Crystal & Space group & System & Theory & Remark & Cross-section at the first peak of the O K edge by the Bethe-Salpeter equation [Mb] \\
\hline
alpha-GaO$_4$P & - & - & the Bethe-Salpeter equation for an X-ray absorption spectrum (on r2SCAN's bands) & at one of O's 2 sites & 0.72 \\
YAB (Al$_3$B$_4$O$_{12}$Y) & - & - & the Bethe-Salpeter equation for an X-ray absorption spectrum (on r2SCAN's bands) & at one of O's 3 sites & 1.33 \\
Bi$_2$GeO$_5$ & No. 36 & - & the Bethe-Salpeter equation for an X-ray absorption spectrum (on r2SCAN's bands) & at one of O's 3 sites & 2.13 \\
zircon-type O$_4$PrV & - & - & the Bethe-Salpeter equation for an X-ray absorption spectrum (on r2SCAN's bands) & - & 2.03 \\
Al$_4$TiO$_8$ (aluminum titanium oxide) & No. 12 & - & the Bethe-Salpeter equation for an X-ray absorption spectrum (on r2SCAN's bands) & at one of O's 4 sites & 1.85 \\
cubic La$_2$O$_3$ & - & - & the Bethe-Salpeter equation for an X-ray absorption spectrum (on r2SCAN's bands) & - & 1.76 \\
cubic Ho$_2$O$_3$ & - & - & the Bethe-Salpeter equation for an X-ray absorption spectrum (on r2SCAN's bands) & - & 1.78 \\
La$_2$Pd$_2$O$_7$ (lanthanum palladium oxide) & No. 227 & - & the Bethe-Salpeter equation for an X-ray absorption spectrum (on r2SCAN's bands) & at one of O's 2 sites & 2.68 \\
delafossite AgLuO$_2$ & - & - & the Bethe-Salpeter equation for an X-ray absorption spectrum (on r2SCAN's bands) & - & 1.24 \\
Ca$_4$Bi$_2$O (calcium bismuth oxide) & No. 139 & - & the Bethe-Salpeter equation for an X-ray absorption spectrum (on r2SCAN's bands) & - & 2.52 \\
pyroxene-type BiGaO$_3$ & - & - & the Bethe-Salpeter equation for an X-ray absorption spectrum (on r2SCAN's bands) & at one of O's 2 sites & 2.25 \\
CdHg$_2$O$_6$S & No. 2 & - & the Bethe-Salpeter equation for an X-ray absorption spectrum (on r2SCAN's bands) & at one of O's 6 sites & 2.78 \\
gurimite (Ba$_3$O$_8$V$_2$) & - & element: O, site: O1 & the Bethe-Salpeter equation for an X-ray absorption spectrum (on r2SCAN's bands) & at one of O's 2 sites & 2.14 \\
MgO$_3$Se & No. 62 & - & the Bethe-Salpeter equation for an X-ray absorption spectrum (on r2SCAN's bands) & at one of O's 2 sites & 2.95 \\
Ba$_2$NdAlO$_5$ (barium neodymium aluminum oxide) & No. 4 & - & the Bethe-Salpeter equation for an X-ray absorption spectrum (on r2SCAN's bands) & at one of O's 5 sites & 1.62 \\
CdSb2O6 & P-31m & - & the Bethe-Salpeter equation for an X-ray absorption spectrum (on r2SCAN's bands) & - & 2.01 \\
fluorite O$_2$Th & - & - & the Bethe-Salpeter equation for an X-ray absorption spectrum (on r2SCAN's bands) & - & 1.57 \\
β-NNbO & - & - & the Bethe-Salpeter equation for an X-ray absorption spectrum (on r2SCAN's bands) & - & 1.52 \\
LiCuO (lithium copper oxide) & No. 139 & - & the Bethe-Salpeter equation for an X-ray absorption spectrum (on r2SCAN's bands) & - & 2.17 \\
ClCuO$_2$Ra$_2$ & No. 166 & - & the Bethe-Salpeter equation for an X-ray absorption spectrum (on r2SCAN's bands) & - & 2.04 \\
B$_2$MgO$_6$Sr$_2$ & No. 12 & - & the Bethe-Salpeter equation for an X-ray absorption spectrum (on r2SCAN's bands) & - & 1.51 \\
Zn2BeO3 & Cmc21 & - & the Bethe-Salpeter equation for an X-ray absorption spectrum (on r2SCAN's bands) & at one of O's 2 sites & 1.85 \\
Y2ZrO5 & Pnma & - & the Bethe-Salpeter equation for an X-ray absorption spectrum (on r2SCAN's bands) & at one of O's 4 sites & 1.40 \\
ZrSnO$_4$ (zirconium tin oxide) & No. 13 & - & the Bethe-Salpeter equation for an X-ray absorption spectrum (on r2SCAN's bands) & at one of O's 2 sites & 2.09 \\
AsCuO$_4$Tl$_2$ & No. 4 & - & the Bethe-Salpeter equation for an X-ray absorption spectrum (on r2SCAN's bands) & at one of O's 4 sites & 1.87 \\
β-MoO$_4$Zn & - & - & the Bethe-Salpeter equation for an X-ray absorption spectrum (on r2SCAN's bands) & at one of O's 2 sites & 3.14 \\
PbZrO$_4$ (lead zirconium oxide) & No. 88 & - & the Bethe-Salpeter equation for an X-ray absorption spectrum (on r2SCAN's bands) & - & 1.55 \\
alpha-cristobalite O$_2$Si & No. 92 & - & the Bethe-Salpeter equation for an X-ray absorption spectrum (on r2SCAN's bands) & - & 3.03 \\
wulfenite (MoO$_4$Pb) & No. 88 & - & the Bethe-Salpeter equation for an X-ray absorption spectrum (on r2SCAN's bands) & - & 2.39 \\
K$_2$Mo$_2$O$_7$ (potassium molybdenum oxide) & No. 2 & - & the Bethe-Salpeter equation for an X-ray absorption spectrum (on r2SCAN's bands) & at one of O's 7 sites & 2.42 \\
AlHoO$_3$ perovskite & - & - & the Bethe-Salpeter equation for an X-ray absorption spectrum (on r2SCAN's bands) & at one of O's 2 sites & 1.60 \\
BBaBiO$_4$ & No. 62 & - & the Bethe-Salpeter equation for an X-ray absorption spectrum (on r2SCAN's bands) & at one of O's 3 sites & 1.36 \\